When HfReOs in Imma is calculated with r²SCAN, the computed bandgap is 0.00 eV.
When K3TaSe4 in I-43m is calculated with HSE, the computed minimum direct band gap is 2.82 eV.